At the Boltzmann equation in r2SCAN level, ordered Sn0.1Ge0.5Si0.4 [I-4, no. 82] (temperature: 300) shows a mean lattice thermal conductivity in r2SCAN at 300 K of 39.1 W/(m K), a lattice thermal conductivity in its worst direction at 300 K by the Boltzmann equation in r2SCAN of 38.89 W/(m K), a ratio of the best direction's lattice thermal conductivity to the worst's at 300 K by the Boltzmann equation in r2SCAN of 1.01, a mean width of the phonons, as a share of their frequency, at 300 K by the Boltzmann equation in r2SCAN of 0.26 % and a share of the lattice thermal conductivity that is tunnelling between modes at 300 K by the Boltzmann equation in r2SCAN of 0.26 %.
At the Boltzmann equation in r2SCAN level, TiTaRu4AlSi [P4/mmm, no. 123] (temperature: 300) (remark: without scattering by electrons) shows a mean lattice thermal conductivity in r2SCAN at 300 K of 16.8 W/(m K), a lattice thermal conductivity in its worst direction at 300 K by the Boltzmann equation in r2SCAN of 16.75 W/(m K) and a ratio of the best direction's lattice thermal conductivity to the worst's at 300 K by the Boltzmann equation in r2SCAN of 1.01.